Formula  Symmetry  Functional  Mean W-site bond distance (CN = 4) [Å]
WSiC2  Pm  DFT-LDA  2.042
Ag6GeWS8  Pm  GGA-PBEsol  2.217